DFT-HSE06 predicts that a phosphorus vacancy near the interface of Al2O3 with the In-terminated (001) surface of InP (1.9 Å into the InP from interface 2, the lower cation-terminated (001) face of InP against Al2O3, at a site bonded to 4 In) (remark: one site in one model; a metastable level; the defect moves or rebonds away from this site; includes a wider rearrangement of the stack; this method missed its lab check; includes rebonding) has a vertical transition level relative to the valence band maximum of InP, q = +2 → +3 of 0.47 eV, an energy gained by relaxing the defect in charge state +3 from the geometry of charge state +2 of 0.64 eV and a total mass-weighted displacement, +3/+2 of 5.0 amu^½ Å.